Q: What does GGA-PBE give for NbBiBa₂O₆ in P4/mmm, no. 123 (under an applied pressure of 8 GPa)?
A: The N(E) within ~0.2 eV of E_F is 0.137 states/eV per atom.